Computed values

HSE run on ZrWSn2S8 (C2/m, no. 12) finished: energy of formation = -0.69 eV per atom
WC run on K2MgCdAs2 (P-4m2, no. 115) finished: energy of formation = -0.56 eV per atom
LAK run on SrRh2B2N (I4/mmm, no. 139) (remark: doubtful: it includes the strain energy of another functional's geometry) finished: energy of formation = -0.82 eV per atom
GGA-PBEsol run on Zr6ScGa2O3 (C2/m, no. 12) finished: energy of formation = -1.43 eV per atom
GGA-PBEsol run on YAgTe2 (P-42_1m, no. 113) finished: energy of formation = -0.91 eV per atom
HSE run on LaPtPdIn (R3m) (remark: doubtful: it includes the strain energy of another functional's geometry) finished: energy of formation = -1.02 eV per atom
PET-OMAD-S (machine-learned potential) run on Hf2ZrC2 (R-3m, no. 166) finished: energy of formation = -0.83 eV per atom
rev-vdW-DF2 run on HfPbS3Te (P3m1, no. 156) (remark: doubtful: it includes the strain energy of another functional's geometry) finished: energy of formation = -0.87 eV per atom
r²SCAN run on MgPbSn4Se3S3 (P2/m) finished: energy of formation = -0.61 eV per atom
GGA-PBEsol run on CuAu (P-3m1, no. 164) finished: energy of formation = 0.05 eV per atom [measured: CuAu (phase not stated): formation enthalpy = -4.46 kcal/mol (298.15 K)]
DFT-LDA run on MnNi2CuN (P4/mmm, no. 123) (remark: not the ground state; doubtful: it includes the strain energy of another functional's geometry) finished: energy of formation = -0.13 eV per atom
AM05 run on ScGa2AlN4 (P2/m) (remark: doubtful: it includes the strain energy of another functional's geometry) finished: energy of formation = -0.97 eV per atom